compound, space group, case, method, remark, result
gaseous Sb(OH), -, name: hydroxoantimony, ωB97M-V//ωB97X-D3(BJ), not checked against measurements, ionization energy without geometry relaxation 8.05 eV; adiabatic ionisation energy 7.93 eV; vertical electron affinity 0.98 eV; EA (adiabatic) 1.09 eV; VDE of the anion 1.15 eV
"Zn-Si co-doped h-BN-like AlN (8.33% Zn, 8.33% Si of cation sites), constrained to be planar", -, "lattice-matched in plane to wurtzite (0001), biaxially strained by -3%, one SQS supercell (Al₄₀Zn₄Si₄N₄₈)", DFT-LDA, not checked against measurements, unit-cell edge length a 2.992 Å; unit-cell dimension along the c axis 4.707 Å
Cu interstitial in a-SrTiO₃, -, "q = +1 e, averaged over the simulation cells", r²SCAN, a learned potential made the glass, Bader atomic charge of Cu at the TS of the hop 0.66 e; total magnetization at the diffusion saddle point 0 μ_B; Cu nearest-neighbor distance at the top of the migration barrier 1.90 Å; strain energy of the glass at the transition state of migration 1.50 eV
unsupported 5-cation-layer ZrO₂ (101) slab cleaved from the tetragonal P42/nmc phase, -, "Miller indices referred to a 3.6 × 3.6 × 5.2 Å cell, 1 NH₃ adsorbed per 45 Å² surface cell on each side", LDA on r2SCAN+rVV10 geometries, not checked against measurements, "surface formation energy (mean of both faces, relative to the crystal and free NH3 at 0 K) 0.87 J m⁻²; relative energy (references: bulk monoclinic P21/c and free NH₃, 0 K) 302.4 meV per cation; polymorph energy of the bulk from which the slab was cut, measured from the monoclinic (P21/c) bulk 54.7 meV per cation; reaction energy per NH₃ taken up by the bare film (negative if exothermic) -1.527 eV"
HZO, "Pc, #7", "defect pair of O-site C and Hf-site Si, chemically ordered alloy, most stable configuration at every charge state", r²SCAN, not checked against measurements, "relaxation volume at charge +2, Fermi level at the top of the valence band -2.0 Å^3; relaxation volume ΔV_rel of the +2 charge state, Fermi energy at the conduction band edge 2.2 Å^3; dΔE_f/dε for (001) in-plane biaxial strain (positive in tension), q = +2, ε_F = 0 at the VBM 131 meV/%; ∂E_form/∂ε for [100] uniaxial loading with free lateral relaxation, tensile strain positive, charge +2, Fermi energy at the VBM -12 meV/%"
LuNiAl, "P6̄2m, #189", structure optimized with r2SCAN, r2SCAN with spin–orbit coupling + Boltzmann transport with a constant mean free path, not checked against measurements, "transverse ordinary magnetoresistance Δρ/ρ_0 (three-axis mean, B × mean free path = 100 T·nm) 2.4 %; transverse ordinary magnetoresistance Δρ/ρ_0 (three-axis mean, B × mean free path = 1000 T·nm) 54 %; longitudinal orbital magnetoresistance Δρ/ρ at Bℓ = 100 T nm, averaged over three axes 1.2 %; longitudinal orbital magnetoresistance Δρ/ρ at Bℓ = 1000 T nm, averaged over three axes 25 %"
P21/c ZrO₂ co-doped with 6.25% Nb on the cation sublattice and 3.12% N on the anion sublattice, -, "no applied stress, one SQS realization with cell contents Zr₃₀Nb₂O₆₂N₂", r2SCAN+rVV10, -, volumetric mass density 5.858 g/cc; effective frequency of the polar phonons 349 cm^-1
bare Ir(111), -, "reaction aniline → NHPh* + H* (by N-H scission), 1.02 nm² cell", optB88-vdW//r2SCAN+rVV10, r2SCAN+rVV10 missed its lab check on barriers, energy barrier with respect to the adsorbed state 1.00 eV; E_TS relative to the separated reactants -1.13 eV
native copper oxide modeled as Cu₂O(100) with 5.6 bridging OH nm⁻², -, "reaction O-H* + TiCl4 → O-TiCl3* + HCl, cell footprint 1.43 nm², gas pressure set to 10 Pa", transition-state theory on rev-vdW-DF2//r2SCAN+rVV10, this method missed its lab check on sticking probabilities; includes a rearrangement of the surface; other bonds change too; with estimated vibrations, "lg(r_net / s⁻¹) per site, competing pathways excluded, T = 150 °C 4.1; lg(r_net / s⁻¹) per site, competing pathways excluded, T = 250 °C 3.6; lg(r_net / s⁻¹) per site, competing pathways excluded, T = 350 °C 3.1; lg(r_net / s⁻¹) per site, competing pathways excluded, T = 450 °C 2.7"
diffusion of the pair of substitutional As and a vacancy on Si sites along the Σ5 (310)[001] symmetric tilt grain boundary in diamond-cubic Si, -, charge state 0, HSE, not checked against measurements, E(segregated defect) − E(same defect in bulk Si) -1.13 eV
clean monoclinic HfO₂(001), -, "ordered monolayer of the thiol C12H23F3S (R-SH → RS* + H*, R = 12,12,12-trifluorododecyl, H* on a surface anion), molecular coverage 3.79 nm⁻², 1 per periodic cell", rev-vdW-DF2, -, number of tail bonds in the gauche conformation 0 per cell; average number of bonds anchoring the adsorbate to the surface 2 per molecule; average distance from the adsorbate's S to the surface Hf atoms it is bonded to 2.70 Å
Σ5 (310)[001] symmetric tilt grain boundary in CsCl-type IrAl, -, -, r²SCAN, not checked against measurements, excess energy of the grain boundary per unit area 1.369 J m⁻²; interfacial excess volume per unit area 0.50 Å
amorphous In-Ga-Zn oxide (In:Ga:Zn = 3:1:1), -, "O atom (bonded to 3 In at 2.03 to 2.15 Å), defect-free, quenched sample 4", LAK on r2SCAN geometries, such values missed their lab check; a learned potential made the glass, nuclear quadrupole coupling constant C_Q of ¹⁷O 4.99 MHz
Al-doped monoclinic HfO₂ (P21/c) with Al on 12.5% of cation sites and charge-compensating vacancies on 3.12% of O sites, -, "coherent with the (111) plane of the polar phase at -2% biaxial strain, in its own most stable orientation, one SQS supercell (Hf₂₈Al₄O₆₂)", GGA-PBEsol, not checked against measurements, computed bandgap energy (counting any defect levels) 3.73 eV
3C-elemental silver, -, structure optimized with r2SCAN, PBEsol + Boltzmann transport with a constant mean free path, not checked against measurements, "transverse ordinary magnetoresistance Δρ/ρ_0 (three-axis mean, B × mean free path = 100 T·nm) 0.040 %; transverse ordinary magnetoresistance Δρ/ρ_0 (three-axis mean, B × mean free path = 1000 T·nm) 2.3 %; longitudinal orbital magnetoresistance Δρ/ρ at Bℓ = 100 T nm, averaged over three axes 0.082 %; longitudinal orbital magnetoresistance Δρ/ρ at Bℓ = 1000 T nm, averaged over three axes 4.7 %"
ZrPtSi, Pnma, "r2SCAN structure, axes b < a < c", GGA-PBEsol, -, average Fermi velocity 3.14 ×10⁵ m/s